We ran DFT (r2SCAN) on BaZnO2 in P3121 (remark: signs depend on the cell's orientation) and found that its ionic Pockels coefficient r11 is -2.89 pm/V and its ionic Pockels coefficient r41 is -0.11 pm/V.